Simulation summary

C14 Be₂Fe (P6₃/mmc, no. 194), (101̄0) surface, 7.2-Å-thick slab
functional: PBEsol
mean nearest-neighbor separation: 2.138 angstrom
vertical distance between the film's topmost and bottommost nuclei: 6.214 angstrom
minimum interatomic distance: 1.962 angstrom

cubic elemental silver (Fm3̄m, no. 225), (110) surface, 10.0-Å-thick slab
functional: PBEsol
mean nearest-neighbor separation: 2.806 angstrom
vertical distance between the film's topmost and bottommost nuclei: 8.429 angstrom
minimum interatomic distance: 2.794 angstrom

rhombohedral AgInSSe (R3m, no. 160), (112̄0) surface, 5.8-Å-thick slab
functional: PBEsol
mean nearest-neighbor separation: 2.607 angstrom
vertical distance between the film's topmost and bottommost nuclei: 3.719 angstrom
minimum interatomic distance: 2.558 angstrom

ZrGe (Pnma), (010) surface, 3.9 Å film
functional: PBE
mean nearest-neighbor separation: 2.690 angstrom
vertical distance between the film's topmost and bottommost nuclei: 2.275 angstrom
minimum interatomic distance: 2.591 angstrom

marcasite FeS2 (Pnnm), (010) surface, 5.4 Å film
functional: PBE
remark: doubtful
mean nearest-neighbor separation: 2.176 angstrom
vertical distance between the film's topmost and bottommost nuclei: 4.094 angstrom
minimum interatomic distance: 2.145 angstrom

orthorhombic W₂S₃Se (Pmn2₁, no. 31), 2D form, 2 layers thick
functional: PBE+D3(BJ)
mean nearest-neighbor separation: 2.428 angstrom
distance between the outermost atomic planes: 9.498 angstrom
mean layer spacing: 6.188 angstrom

trigonal Ga₃PAs₂ (P3m1, no. 156), (112̄0) surface, 3.9-Å-thick slab
functional: PBEsol
mean nearest-neighbor separation: 2.347 angstrom
vertical distance between the film's topmost and bottommost nuclei: 2.571 angstrom
minimum interatomic distance: 2.287 angstrom

monoclinic NbWS₄ (Cm, no. 8), 2D form, 2 layers thick
functional: PBE+D3(BJ)
mean nearest-neighbor separation: 2.419 angstrom
distance between the outermost atomic planes: 9.081 angstrom
mean layer spacing: 5.919 angstrom